PbLa3O6 [R-3], element: Pb by r²SCAN, harmonic => single-axis r.m.s. atomic displacement √⟨u²⟩ of Pb at T = 298 K (r2SCAN meta-GGA) 0.089 angstrom